Calculations on orthorhombic Pb₃ZrTi₂O₉ in Pmm2, No. 25 (+1% biaxial strain in the (001) plane, other dimensions held) with PET-MAD-S 1.6 (machine-learned potential) yield an energy relative to the unstrained cell of 2.542 meV/atom and a mean in-plane stress, positive in tension of 2.948 GPa.
Calculations on trigonal Y₃Sc₂AlN₆ in P3m1, No. 156 (-1.2% uniaxial strain along [11-20]) with PET-OMat-S (machine-learned potential) yield an energy relative to the unstrained cell of 1.476 meV/atom and a uniaxial stress, positive in tension of -3.141 GPa.
Calculations on tetragonal La₂YAl₃O₉ in P4/mmm, No. 123 (+1.5% biaxial strain in the (001) plane) with DFT-PBE yield an energy relative to the unstrained cell of 5.409 meV/atom and a mean in-plane stress, positive in tension of 5.213 GPa.
Calculations on monoclinic SrBiO₃ (+1.5% biaxial strain in the (001) plane) with DFT-PBEsol yield an energy relative to the unstrained cell of 4.572 meV/atom and a mean in-plane stress, positive in tension of 3.370 GPa.
Calculations on orthorhombic ordered Ga₀.₈Al₀.₂P in Imm2, No. 44 (-3.6% biaxial strain in the (001) plane) with PET-OMat-S (machine-learned potential) yield an energy relative to the unstrained cell of 23.31 meV/atom and a mean in-plane stress, positive in tension of -5.207 GPa.
Calculations on rhombohedral In₂AlGaO₆ in R3, No. 146 (+2% biaxial strain in the (0001) plane) with DFT-PBEsol yield an energy relative to the unstrained cell of 10.49 meV/atom and a mean in-plane stress, positive in tension of 7.996 GPa.
With GFN1-xTB (tight binding), we obtain for orthorhombic NbW₂MoSe₈ in Pmm2, No. 25 (-3.6% uniaxial strain along [001], other dimensions held) an energy relative to the unstrained cell of 11.81 meV/atom and a uniaxial stress, positive in tension of -5.771 GPa.
Calculations on 1T-stannic sulfide (-2.4% biaxial strain in the (0001) plane, other dimensions held) with DFT (LDA) yield an energy relative to the unstrained cell of 14.13 meV/atom and a mean in-plane stress, positive in tension of -4.589 GPa.
Calculations on trigonal YLuAl₂O₆ in P3̄m1, No. 164 (-1.6% biaxial strain in the (0001) plane) with MACE-MPA-0+D3(BJ) (machine-learned potential) yield an energy relative to the unstrained cell of 4.094 meV/atom and a mean in-plane stress, positive in tension of -3.668 GPa.
With PET-OMat-S (machine-learned potential), we obtain for A15 trivanadium silicide (+1% biaxial strain in the (001) plane) an energy relative to the unstrained cell of 1.791 meV/atom and a mean in-plane stress, positive in tension of 2.161 GPa.
Calculations on tetragonal hafnium(IV) oxide (+2% uniaxial strain along [001]) with DFT-PBEsol yield an energy relative to the unstrained cell of 3.800 meV/atom and a uniaxial stress, positive in tension of 5.885 GPa.
Calculations on tetragonal BaSrIrO₄ in I4mm, No. 107 (-3% biaxial strain in the (001) plane) with SevenNet-0 (machine-learned potential) yield an energy relative to the unstrained cell of 18.06 meV/atom and a mean in-plane stress, positive in tension of -7.114 GPa.
With PET-OMat-S (machine-learned potential), we obtain for Fe3CoB4 in Pm (+2% uniaxial strain along [001], other dimensions held) an energy relative to the unstrained cell of 3.498 meV/atom and a uniaxial stress, positive in tension of 6.929 GPa.
Calculations on Cs4MgAs2Cl12 in R-3m (+0.5% biaxial strain in the (10-10) plane) with MACE-MPA-0 (machine-learned potential) yield an energy relative to the unstrained cell of 0.133 meV/atom and a mean in-plane stress, positive in tension of 0.132 GPa.
Calculations on CuGaSSe in Pmm2 (+2% biaxial strain in the (001) plane) with DFT-PBE yield an energy relative to the unstrained cell of 4.160 meV/atom and a mean in-plane stress, positive in tension of 1.599 GPa.
With PET-OMat-S+D3(BJ) (machine-learned potential), we obtain for trigonal ordered Sn₀.₃₇₅Ge₀.₆₂₅ in P3m1, No. 156 (-1% uniaxial strain along [1-100]) an energy relative to the unstrained cell of 0.680 meV/atom and a uniaxial stress, positive in tension of -0.778 GPa.
Calculations on SnSi3Ge4 in P3m1 (+1% biaxial strain in the (11-20) plane, other dimensions held) with PET-OMat-S (machine-learned potential) yield an energy relative to the unstrained cell of 2.241 meV/atom and a mean in-plane stress, positive in tension of 1.487 GPa.
Calculations on monoclinic In₂GeSiO₇ in Cm, No. 8 (+2.4% biaxial strain in the (001) plane) with DFT-PBE yield an energy relative to the unstrained cell of 7.088 meV/atom and a mean in-plane stress, positive in tension of 3.855 GPa.
With SevenNet-0 (machine-learned potential), we obtain for rocksalt columbium carbide in Fm3̄m, No. 225 (+0.8% biaxial strain in the (001) plane) an energy relative to the unstrained cell of 2.825 meV/atom and a mean in-plane stress, positive in tension of 4.903 GPa.
With MACE-MPA-0 (machine-learned potential), we obtain for orthorhombic CoCuSi₂ in Pmc2₁, No. 26 (-1% biaxial strain in the (001) plane) an energy relative to the unstrained cell of 1.444 meV/atom and a mean in-plane stress, positive in tension of -1.921 GPa.
With PBE+D3(BJ), we obtain for rhombohedral BiSb₃Se₆ in R3m, No. 160 (+0.75% shear strain between [1-100] and [0001]) an energy relative to the unstrained cell of 0.145 meV/atom and a shear stress of 0.230 GPa.
Calculations on triclinic YScNb₂O₈ in P1, No. 1 (-0.5% uniaxial strain along [010]) with DFT-PBE yield an energy relative to the unstrained cell of 0.221 meV/atom and a uniaxial stress, positive in tension of -0.986 GPa.
With rVV10, we obtain for rhombohedral Sb₂SSeTe in R3m, No. 160 (-0.75% biaxial strain in the (0001) plane) an energy relative to the unstrained cell of 0.857 meV/atom and a mean in-plane stress, positive in tension of -0.629 GPa.
With vdW-DF-cx, we obtain for Sn5SbAs6 in Cm (-0.5% biaxial strain in the (100) plane) (remark: doubtful: it includes the strain energy of another functional's geometry) an energy relative to the unstrained cell of -1.554 meV/atom.
Calculations on monoclinic RbNaH₂O₂ in Pm, No. 6 (+1% biaxial strain in the (001) plane) with DFT-r2SCAN yield an energy relative to the unstrained cell of 0.457 meV/atom and a mean in-plane stress, positive in tension of 0.442 GPa.
With DFT (LDA), we obtain for SiGe in P-6m2 (-1.5% biaxial strain in the (10-10) plane, other dimensions held) an energy relative to the unstrained cell of 6.586 meV/atom and a mean in-plane stress, positive in tension of -3.537 GPa.
With DFT-PBEsol, we obtain for trigonal ordered Mg₀.₅Zn₀.₅O in P3m1, No. 156 (-2% uniaxial strain along [0001]) an energy relative to the unstrained cell of 1.564 meV/atom and a uniaxial stress, positive in tension of -1.866 GPa.
Calculations on 4H-zinc monosulfide (+1.5% shear strain between [11-20] and [1-100]) with DFT-PBEsol yield an energy relative to the unstrained cell of 0.453 meV/atom and a shear stress of 0.506 GPa.
Calculations on orthorhombic W₂MoSi₆ in C222, No. 21 (+1.5% biaxial strain in the (001) plane) with WC yield an energy relative to the unstrained cell of 7.822 meV/atom and a mean in-plane stress, positive in tension of 5.988 GPa.
With EAM (force field), we obtain for B2 MgAg in Pm-3m (+1.5% biaxial strain in the (111) plane) an energy relative to the unstrained cell of 4.253 meV/atom and a mean in-plane stress, positive in tension of 2.245 GPa.
Calculations on hexagonal Ti₄AlN₃ in P6₃/mmc, No. 194 (+2% biaxial strain in the (0001) plane) with GFN1-xTB (tight binding) yield an energy relative to the unstrained cell of 9.055 meV/atom and a mean in-plane stress, positive in tension of 6.707 GPa.
With DFT (LDA), we obtain for ilmenite-type magnesium metagermanate (+1.5% uniaxial strain along [11-20], other dimensions held) an energy relative to the unstrained cell of 2.252 meV/atom and a uniaxial stress, positive in tension of 5.549 GPa.